Calculated properties

| Formula | Space group | Functional | Magnetic moment per atom [μ_B/atom] |
|---|---|---|---|
| C2NZr6 | No. 136 | r²SCAN+rVV10 | 0.00 |
| GeTeZr | No. 129 | DFT (PBEsol) | 0.00 |
| Al2Cu3Sc | No. 164 | r2SCAN meta-GGA | 0.00 |
| Br4Pd4Te3 | No. 2 | HSE06+D3 | 0.00 |
| SbSiTe3 | P-31m | HSE06+D3 | 0.00 |
| Bi2Pb2Te5 | No. 164 | vdW-DF3-opt2 | 0.00 |
| C5Y4 | No. 26 | r2SCAN meta-GGA | 0.00 |
| BeGe2N4Zn | No. 31 | HSE06 hybrid DFT | 0.00 |